First-principles data

crystal & space group & system & theory & remark & result & experiment \\
\hline
wurtzite InSb(11$\bar{2}$0) slab & - & 9.2 Å thick layer & r2SCAN & - & calculated band-gap energy 1.29 eV & bulk InSb (sphalerite, F-43m): band gap = 0.18 eV (at Γ) \\
MoW$_2$TaS$_8$ & Pmm2 & Fe$_{Mo}$ center, 1/4 substitution & PBE+D3(BJ) & - & cell parameter a 3.193 Å; lattice parameter b 11.93 Å; c 5.521 Å; ⟨d⟩ from the doped site to its 6 NNs 2.305 Å; change in cell volume per atom -0.792 % & - \\
Bi$_2$Sb$_4$Se$_3$Te$_6$ & C2/m & - & PET-OMat-S+D3(BJ) (machine-learned potential) & without LO-TO splitting & top zone-centre optical mode 171 cm⁻¹ & - \\
GaInSSe & R3m & isolated sheet, 2 monolayers & PBEsol+D3(BJ) & doubtful & ionisation energy 5.50 eV & - \\
Al$_2$VSc & Pmmm & - & PBEsol & - & calculated band-gap energy 0.00 eV & - \\
TlAlS$_2$ & P6$_3$/mmc & In$_{Al}$ center, 1/8 substitution & optB88-vdW & doubtful: it includes the strain energy of another functional's geometry & substitutional energy 1.67 eV & - \\
CoIrGa6 & Pmn21 & - & revPBE & - & ΔE$_f$ -0.27 eV/atom & - \\
SnNiBr$_6$ & R3 & - & rev-vdW-DF2 & - & calculated band-gap energy 0.99 eV & - \\
ordered Ta$_{0.5}$Nb$_{1.5}$O$_5$ & Cm & - & LDA & doubtful: the cell and its end members may not have kept one structure & enthalpy of mixing ΔH$_{mix}$ from the Cmmm end members Ta$_2$O$_5$ and Nb$_2$O$_5$ -0.429 meV atom⁻¹ & - \\
Mo$_2$TiSi$_6$(001) slab & C222 & 19.4 Å thick layer & PBEsol & - & density of electronic states g(E) within roughly 0.2 eV on either side of the Fermi level 0.444 states/eV per atom & - \\
NiRu$_2$(11$\bar{2}$0) slab & P$\bar{3}$m1 & 5.3 Å thick layer & PBE & - & density of electronic states g(E) within roughly 0.2 eV on either side of the Fermi level 1.438 states/eV per atom & - \\
ordered Sn$_{0.75}$Ge$_{0.25}$O$_2$ & Cmmm & - & PBEsol & - & average volume per atom 11.5 A^3/atom & - \\